{"compound": "rhombohedral AgCrSeTe", "space_group": "R3m", "system": "biaxially strained by -1.5% in the (0001) plane", "method": "MACE-MPA-0 (machine-learned potential)", "strain-induced change in total energy [meV/atom]": 2.274, "⟨σ_∥⟩ (tension positive) [GPa]": -0.814}